gas-phase reaction SnCl2(NH2)2 → SnCl2(NH2) + NH2 by a collision-limit estimate on CCSD(T)//PBE0-D3(BJ) (remark: not checked against measurements) -> log10 of an upper bound on the high-pressure rate constant in s⁻¹ (200 °C) -15.1, log10 of an upper bound on the high-pressure rate constant in s⁻¹ (300 °C) -9.3, log10 of an upper bound on the high-pressure rate constant in s⁻¹ (400 °C) -5.2
gas-phase reaction Hf(OMe)3(SMe) → Hf(OMe)3 + SMe by a collision-limit estimate on ωB97M-V//PBE0-D3(BJ) (remark: not checked against measurements) -> log10 of an upper bound on the high-pressure rate constant in s⁻¹ (200 °C) -20.8, log10 of an upper bound on the high-pressure rate constant in s⁻¹ (300 °C) -13.6, log10 of an upper bound on the high-pressure rate constant in s⁻¹ (400 °C) -8.6
gas-phase reaction SnCl3(OEt) → SnCl3 + OEt by a collision-limit estimate on CCSD(T)//PBE0-D3(BJ) (remark: not checked against measurements) -> log10 of an upper bound on the high-pressure rate constant in s⁻¹ (200 °C) -15.1, log10 of an upper bound on the high-pressure rate constant in s⁻¹ (300 °C) -9.0, log10 of an upper bound on the high-pressure rate constant in s⁻¹ (400 °C) -4.7
gas-phase reaction [ScEt3]2 → 2 ScEt3 by a collision-limit estimate on r2SCAN-D4//PBE0-D3(BJ) (remark: not checked against measurements) -> log10 of an upper bound on the high-pressure rate constant in s⁻¹ (200 °C) -0.2, log10 of an upper bound on the high-pressure rate constant in s⁻¹ (300 °C) 3.3, log10 of an upper bound on the high-pressure rate constant in s⁻¹ (400 °C) 5.7
the gas-phase reaction AuCl(PMe3) → AuCl + PMe3 by a collision-limit estimate on ωB97M(2)//PBE0-D3(BJ) (remark: not checked against measurements) -> log10 of an upper bound on the high-pressure rate constant in s⁻¹ (200 °C) -14.9, log10 of an upper bound on the high-pressure rate constant in s⁻¹ (300 °C) -9.1, log10 of an upper bound on the high-pressure rate constant in s⁻¹ (400 °C) -5.1
the gas-phase reaction TiCp2(OEt)2 → TiCp2(OEt) + OEt by a collision-limit estimate on r2SCAN-D4//PBE0-D3(BJ) (remark: not checked against measurements) -> log10 of an upper bound on the high-pressure rate constant in s⁻¹ (200 °C) -10.5, log10 of an upper bound on the high-pressure rate constant in s⁻¹ (300 °C) -5.0, log10 of an upper bound on the high-pressure rate constant in s⁻¹ (400 °C) -1.1
gas-phase reaction AlH2(iBu) → AlH2 + iBu by a collision-limit estimate on PBE0-D3(BJ) (remark: not checked against measurements) -> log10 of an upper bound on the high-pressure rate constant in s⁻¹ (200 °C) -15.2, log10 of an upper bound on the high-pressure rate constant in s⁻¹ (300 °C) -9.3, log10 of an upper bound on the high-pressure rate constant in s⁻¹ (400 °C) -5.1
gas-phase reaction Ti(CF3)(NMe2)3 → Ti(CF3)(NMe2)2 + NMe2 by a collision-limit estimate on CCSD(T)//PBE0-D3(BJ) (remark: not checked against measurements; a species has a lower, rearranged form) -> log10 of an upper bound on the high-pressure rate constant in s⁻¹ (200 °C) -20.5, log10 of an upper bound on the high-pressure rate constant in s⁻¹ (300 °C) -13.2, log10 of an upper bound on the high-pressure rate constant in s⁻¹ (400 °C) -8.2
the gas-phase reaction SbH2(SiH3) → SbH2 + SiH3 by a collision-limit estimate on ωB97M(2)//PBE0-D3(BJ) (remark: not checked against measurements) -> log10 of an upper bound on the high-pressure rate constant in s⁻¹ (200 °C) -9.7, log10 of an upper bound on the high-pressure rate constant in s⁻¹ (300 °C) -5.0, log10 of an upper bound on the high-pressure rate constant in s⁻¹ (400 °C) -1.8
gas-phase reaction InMe(NMe2)2 → InMe(NMe2) + NMe2 by a collision-limit estimate on ωB97M-V//PBE0-D3(BJ) (remark: not checked against measurements) -> log10 of an upper bound on the high-pressure rate constant in s⁻¹ (200 °C) -7.6, log10 of an upper bound on the high-pressure rate constant in s⁻¹ (300 °C) -2.9, log10 of an upper bound on the high-pressure rate constant in s⁻¹ (400 °C) 0.4
gas-phase reaction In(iPr-fmd)3 → In(iPr-fmd)2 + iPr-fmd, iPr-fmd: N,N'-diisopropylformamidinato by a collision-limit estimate on ωB97M-V//PBE0-D3(BJ) (remark: not checked against measurements) -> log10 of an upper bound on the high-pressure rate constant in s⁻¹ (200 °C) -15.9, log10 of an upper bound on the high-pressure rate constant in s⁻¹ (300 °C) -9.1, log10 of an upper bound on the high-pressure rate constant in s⁻¹ (400 °C) -4.3
the gas-phase reaction InH3(CO) → InH3 + CO by a collision-limit estimate on ωB97M-V//PBE0-D3(BJ) (remark: not checked against measurements; at the collision or kT/h limit) -> log10 of an upper bound on the high-pressure rate constant in s⁻¹ (200 °C) 13.0, log10 of an upper bound on the high-pressure rate constant in s⁻¹ (300 °C) 13.1
gas-phase reaction Cu(Me-amd) → Cu + Me-amd, Me-amd: N,N'-dimethylacetamidinato by a collision-limit estimate on ωB97M(2)//PBE0-D3(BJ) (remark: not checked against measurements) -> log10 of an upper bound on the high-pressure rate constant in s⁻¹ (200 °C) -13.7, log10 of an upper bound on the high-pressure rate constant in s⁻¹ (300 °C) -8.5, log10 of an upper bound on the high-pressure rate constant in s⁻¹ (400 °C) -4.8
gas-phase reaction Hf(nPr)4 → Hf(nPr)3 + nPr by a collision-limit estimate on ωB97M(2)//PBE0-D3(BJ) (remark: not checked against measurements) -> log10 of an upper bound on the high-pressure rate constant in s⁻¹ (200 °C) -15.6, log10 of an upper bound on the high-pressure rate constant in s⁻¹ (300 °C) -9.2, log10 of an upper bound on the high-pressure rate constant in s⁻¹ (400 °C) -4.8
the gas-phase reaction WCl2 → WCl + Cl by a collision-limit estimate on r2SCAN-D4//PBE0-D3(BJ) (remark: not checked against measurements; a ground state's spin is unsure) -> log10 of an upper bound on the high-pressure rate constant in s⁻¹ (200 °C) -32.8, log10 of an upper bound on the high-pressure rate constant in s⁻¹ (300 °C) -24.3, log10 of an upper bound on the high-pressure rate constant in s⁻¹ (400 °C) -18.4
gas-phase reaction InMe2(NMe2) → InMe(NMe2) + Me by a collision-limit estimate on ωB97M-V//PBE0-D3(BJ) (remark: not checked against measurements) -> log10 of an upper bound on the high-pressure rate constant in s⁻¹ (200 °C) -11.8, log10 of an upper bound on the high-pressure rate constant in s⁻¹ (300 °C) -6.5, log10 of an upper bound on the high-pressure rate constant in s⁻¹ (400 °C) -2.8
gas-phase reaction Ga(SH)3 → Ga(SH)2 + SH by a collision-limit estimate on CCSD(T)//PBE0-D3(BJ) (remark: not checked against measurements) -> log10 of an upper bound on the high-pressure rate constant in s⁻¹ (200 °C) -19.4, log10 of an upper bound on the high-pressure rate constant in s⁻¹ (300 °C) -12.9, log10 of an upper bound on the high-pressure rate constant in s⁻¹ (400 °C) -8.3
gas-phase reaction SiCl3(NCO) → SiCl3 + NCO by a collision-limit estimate on ωB97M-V//PBE0-D3(BJ) (remark: not checked against measurements) -> log10 of an upper bound on the high-pressure rate constant in s⁻¹ (200 °C) -36.4, log10 of an upper bound on the high-pressure rate constant in s⁻¹ (300 °C) -26.9, log10 of an upper bound on the high-pressure rate constant in s⁻¹ (400 °C) -20.1
gas-phase reaction Hf(NMe2)2 → Hf(NMe2) + NMe2 by a collision-limit estimate on r2SCAN-D4//PBE0-D3(BJ) (remark: not checked against measurements) -> log10 of an upper bound on the high-pressure rate constant in s⁻¹ (200 °C) -22.1, log10 of an upper bound on the high-pressure rate constant in s⁻¹ (300 °C) -14.9, log10 of an upper bound on the high-pressure rate constant in s⁻¹ (400 °C) -9.8
the gas-phase reaction AlHMe2 → AlHMe + Me by a collision-limit estimate on r2SCAN-D4//PBE0-D3(BJ) (remark: not checked against measurements) -> log10 of an upper bound on the high-pressure rate constant in s⁻¹ (200 °C) -17.3, log10 of an upper bound on the high-pressure rate constant in s⁻¹ (300 °C) -11.1, log10 of an upper bound on the high-pressure rate constant in s⁻¹ (400 °C) -6.7
gas-phase reaction As(iPr)Cl2 → AsCl2 + iPr by a collision-limit estimate on CCSD(T)//PBE0-D3(BJ) (remark: not checked against measurements) -> log10 of an upper bound on the high-pressure rate constant in s⁻¹ (200 °C) -8.1, log10 of an upper bound on the high-pressure rate constant in s⁻¹ (300 °C) -3.3, log10 of an upper bound on the high-pressure rate constant in s⁻¹ (400 °C) 0.1
gas-phase reaction Co(MeCp)(C2H4)2 → Co(MeCp)(C2H4) + C2H4 by a collision-limit estimate on ωB97M-V//PBE0-D3(BJ) (remark: not checked against measurements; unsure, as CCSD(T) disagrees; at the collision or kT/h limit) -> log10 of an upper bound on the high-pressure rate constant in s⁻¹ (200 °C) 13.0, log10 of an upper bound on the high-pressure rate constant in s⁻¹ (300 °C) 13.1, log10 of an upper bound on the high-pressure rate constant in s⁻¹ (400 °C) 13.1
gas-phase reaction SnH2(AsH3) → SnH2 + AsH3 by a collision-limit estimate on ωB97M(2)//PBE0-D3(BJ) (remark: not checked against measurements) -> log10 of an upper bound on the high-pressure rate constant in s⁻¹ (200 °C) 10.3, log10 of an upper bound on the high-pressure rate constant in s⁻¹ (300 °C) 11.3, log10 of an upper bound on the high-pressure rate constant in s⁻¹ (400 °C) 11.9
the gas-phase reaction GeH3Br → GeH2Br + H by a collision-limit estimate on PBE0-D3(BJ) (remark: not checked against measurements) -> log10 of an upper bound on the high-pressure rate constant in s⁻¹ (200 °C) -19.2, log10 of an upper bound on the high-pressure rate constant in s⁻¹ (300 °C) -12.9, log10 of an upper bound on the high-pressure rate constant in s⁻¹ (400 °C) -8.4